Simulation summary

1. gas-phase dissociative ionization e⁻ + SbH2(SMe) → SbH(SMe) + H⁺ + 2 e⁻: B2GP-PLYP-D3(BJ)//ωB97X-D3(BJ) (remark: not checked against measurements) 0 K thermochemical limit for the reaction 16.14 eV
2. asymmetric 38° (-1 0 -2)/(-3 0 -1) boundary in a C54-type TiSi₂ bicrystal, in the a<b<c setting: PBEsol + Landauer transport (remark: the same calculation in r2SCAN missed its lab check on pure metals' clean boundaries; a form of nearly equal energy has another resistance) ASR (area-specific resistance) 2.13 fΩ m², mean electron reflection probability for incidence from the (-1 0 -2) grain 55.4 %, mean electron reflection probability for incidence from the (-3 0 -1) grain 59.2 %, Landauer G/A 0.2687 ×10¹⁵ S/m²
3. gaseous Re(OH)4⁻, triplet, anion of: tetrahydroxorhenium: r²SCAN-D4//ωB97X-D3(BJ) (remark: a ground state's spin is unsure) electronic spin-state splitting E_quintet − E_triplet 0.09 eV
4. wurtzite-type ZnO with magnesium substituted on 50% of the cation sites, (0001) film, equibiaxial strain -2%, one SQS realization, cell contents Zn₂₄Mg₂₄O₄₈: DFT-LDA (remark: not checked against measurements) κ⊥ (static, perpendicular to c, fixed strain) 6.77, static dielectric constant along c at fixed strain 7.46
5. hexagonal RhB, crystal structure from r2SCAN: LAK + Boltzmann transport with a constant mean free path (remark: the same calculation in r2SCAN missed its lab check) 1/(e·abs(mean RH)) at 295 K 5.46 ×10²² cm⁻³, Hall mobility at 295 K normalized to a 1 nm mean free path 0.612 cm2/V·s
6. reaction CuCl* → Cu* + Cl* on Al-terminated θ-CuAl2(001) precovered with 2.7 Al per nm², simulation cell of 1.46 nm² in the surface plane: rev-vdW-DF2 (remark: this method missed its lab check on clean surfaces' barriers; the surface itself rearranges; an adsorbed state may be short-lived; the saddle has no imaginary mode on a rigid slab) activation energy (Ea) relative to the adsorbed reactant state 0.06 eV
7. clean m-HfO₂(-111), surface Hf atom (bonded to 6 O, and to O of the adsorbate; 1.3 Å below the adsorbate-free surface's top heavy atom; one of 2 alike) beside reacted acetylacetone (enol) (split into C5H7O2 (on Hf) and H (on O)), θ = 0.76 nm⁻²: r²SCAN ΔSCF on r²SCAN+rVV10 geometries (remark: its lab check passed, but had no case like this; its calibration, in a metal, may not carry over; other products may be lower; less sure for a transition metal in a compound) Hf 4f7/2 XPS peak position on a binding-energy scale zeroed at the adsorbate-free surface's vacuum level and calibrated with one measured line 21.66 eV
8. reaction [Al(H₂O)₆]³⁺ + H₃SiO₄⁻ ⇌ [Al(H₃SiO₄)(H₂O)₅]²⁺ + H₂O in aqueous solution, ligand, in any protonation state: silicate: LC-ωPBE-D3(BJ)/SMD//B3LYP-D4 with no outer waters (remark: the same calculation in ωB97M-V/SMD missed its lab check; the method's mean absolute error on like measurements is 8.8 log units) log stability constant (log₁₀ K) at 25 °C 20.1
9. Ni_Mo defect in a free-standing 2H-MoTe₂ monolayer: HSE06 hybrid DFT (remark: the defect holds the carrier little better than the perfect sheet does; such values missed their lab check) (2−/1−) CTL above the VBM 1.67 eV, (2−/1−) CTL below the CBM -0.10 eV, CTL (-1/-2) w.r.t. vacuum -3.54 eV
10. H interstitial in 2:1:2 (In:Ga:Zn) amorphous In-Ga-Zn oxide, Fermi level at the conduction band edge, relative to ½H₂: DD-PBE0 (remark: a learned potential made the glass; not checked against measurements) standard deviation of the defect formation energy across sites (q = +1) 0.23 eV, standard deviation σ of the site-resolved formation energies at charge -1 (hydridic H only at charge -1) 0.31 eV
11. wurtzite GaN, (Al_Ga–O_N) defect complex, charge +1, atom: O with 1 Al at 1.90 Å and 3 Ga at 2.06 to 2.08 Å, part of the defect: r2SCAN meta-GGA ground-state q_Bader(O) -1.44 e
12. gaseous PH2F, name: fluorophosphine: ωB97X-D3(BJ) P(center)–H(ligand) distance 1.421 Å, d(P–F) 1.611 Å, θ(F–P–H) 98 deg, θ_H-P-H 92 deg